According to RPBE, a single H adatom on Mo(211) (remark: the same calculation in r2SCAN+rVV10 missed its lab check on barriers) has a minimum activation energy for surface diffusion by hopping of 0.383 eV and an adatom migration barrier for hopping in the second most favorable direction of 0.481 eV.

According to HSE06//r²SCAN+rVV10, a single Mn adatom on the bare wurtzite ZnO(10-10) surface (remark: the same calculation in r2SCAN+rVV10 missed its lab check on barriers; the adatom is metastable, as it's lower once it enters or rearranges the surface) has a minimum activation energy for surface diffusion by hopping of 0.078 eV and an adatom migration barrier for hopping in the second most favorable direction of 1.351 eV.

At the RPBE level, a single Cu adatom on Pt(111) with a quarter monolayer of C (remark: not checked against measurements; the added element's arrangement is assumed) shows a minimum activation energy for surface diffusion by hopping of 0.368 eV.

According to GGA-PBEsol, a single Co adatom on the Ta(110) surface whose outermost layer is one-quarter Au (remark: not checked against measurements; the added element's arrangement is assumed) has a minimum activation energy for surface diffusion by hopping of 0.991 eV and an E_exch, barrier for swapping with a top-layer atom of 0.829 eV.

At the rev-vdW-DF2 level, an isolated In adatom on clean, distorted cubic TaN(100) (remark: the same calculation in r2SCAN+rVV10 missed its lab check on barriers; a soft, vacancy-free slab, unlike the real crystal) shows a minimum activation energy for surface diffusion by hopping of 0.276 eV and an adatom migration barrier for hopping in the second most favorable direction of 0.357 eV.

According to r²SCAN+rVV10, a single Ru adatom on one layer of pseudomorphic Ru on W(110) (remark: not checked against measurements; a lower route may have been missed; it may sink or react before it hops; probably depends on the cell's size; the slab's magnetism may be an artefact; the clean slab's structure differs between functionals; the added element's arrangement is assumed) has a minimum activation energy for surface diffusion by hopping of 0.568 eV.

According to RPBE, a single Ga adatom on the Pd(111) surface (remark: the same calculation in r2SCAN+rVV10 missed its lab check on barriers; the slab's magnetism may be an artefact) has a minimum activation energy for surface diffusion by hopping of 0.145 eV.

According to RPBE, a single Mg adatom on the Au(111) surface (remark: the same calculation in r2SCAN+rVV10 missed its lab check on barriers) has a minimum activation energy for surface diffusion by hopping of 0.036 eV and an E_exch, barrier for swapping with a top-layer atom of 0.304 eV.

At the r²SCAN+rVV10 level, a single Al adatom on monolayer WSe2 under 1.5% of biaxial tension (remark: this method missed its lab check on barriers; may depend on the cell and k-mesh) shows a minimum activation energy for surface diffusion by hopping of 0.230 eV.

According to GGA-PBEsol, a single F adatom on the Ir(100) surface (remark: the same calculation in r2SCAN+rVV10 missed its lab check on barriers) has a minimum activation energy for surface diffusion by hopping of 0.223 eV.

At the RPBE level, a single Ge adatom on bare NiAl(110) (remark: the same calculation in r2SCAN+rVV10 missed its lab check on barriers) shows a minimum activation energy for surface diffusion by hopping of 0.332 eV and an adatom migration barrier for hopping in the second most favorable direction of 0.510 eV.

According to GGA-PBEsol, a single Al adatom on 1.5% biaxially tensile-strained Cu(110) (remark: not checked against measurements) has a minimum activation energy for surface diffusion by hopping of 0.203 eV, an adatom migration barrier for hopping in the second most favorable direction of 1.139 eV and an E_exch, barrier for swapping with a top-layer atom of 0.222 eV.

According to r²SCAN+rVV10, an adsorbed Pt monomer on compressively strained Ru(0001) (1.5%, biaxial) (remark: not checked against measurements) has a minimum activation energy for surface diffusion by hopping of 0.242 eV.

At the RPBE level, a single Al atom adsorbed on clean WC(0001) with W as the outermost layer (remark: the same calculation in r2SCAN+rVV10 missed its lab check on barriers) shows a minimum activation energy for surface diffusion by hopping of 0.130 eV.

At the r²SCAN+rVV10 level, a single Al adatom on 3%-biaxially-tensile-strained graphene (remark: this method missed its lab check on barriers) shows a minimum activation energy for surface diffusion by hopping of 0.102 eV.

At the r²SCAN+rVV10 level, an individual platinum atom on otherwise adsorbate-free germanium (100) with rows of buckled dimers forming a p(2×2) structure (remark: this method missed its lab check on barriers; a lower site may have been missed; the adatom is metastable, as it's lower once it enters or rearranges the surface; it may sink or react before it hops) shows a minimum activation energy for surface diffusion by hopping of 0.476 eV and an adatom migration barrier for hopping in the second most favorable direction of 0.665 eV.

According to GGA-PBEsol, a single Mo adatom on Al(111) with Zn in a quarter of its top layer (remark: not checked against measurements; the adatom is metastable, as it's lower once it enters or rearranges the surface; it may sink or react before it hops; the adatom is partly embedded, or the surface buckles under it; functionals disagree on its spin; the added element's arrangement is assumed) has a minimum activation energy for surface diffusion by hopping of 0.819 eV and an E_exch, barrier for swapping with a top-layer atom of 0.032 eV.

According to r²SCAN+rVV10, a single Ta adatom on the Rh(111) surface (remark: this method missed its lab check on barriers; the slab's magnetism may be an artefact) has a minimum activation energy for surface diffusion by hopping of 0.417 eV.

At the RPBE level, a single Pt adatom on the Hf(0001) surface (remark: the same calculation in r2SCAN+rVV10 missed its lab check on barriers; the slab's magnetism may be an artefact) shows a minimum activation energy for surface diffusion by hopping of 0.374 eV.

At the r²SCAN+rVV10 level, an adsorbed Cr monomer on ML 1T-HfS₂ (remark: this method missed its lab check on barriers; may depend on the cell and k-mesh) shows a minimum activation energy for surface diffusion by hopping of 0.554 eV.

At the GGA-PBEsol level, an adsorbed Ru monomer on compressively strained Ag(111) (1.5%, biaxial) (remark: not checked against measurements) shows a minimum activation energy for surface diffusion by hopping of 0.026 eV.

According to GGA-PBEsol, a single Ti adatom on the Nb(100) surface (remark: the same calculation in r2SCAN+rVV10 missed its lab check on barriers; functionals disagree on its spin) has a minimum activation energy for surface diffusion by hopping of 0.536 eV.

At the r²SCAN+rVV10 level, a single F adatom on monolayer 1T-PtSe2 (remark: this method missed its lab check on barriers; may depend on the cell and k-mesh) shows a minimum activation energy for surface diffusion by hopping of 0.379 eV.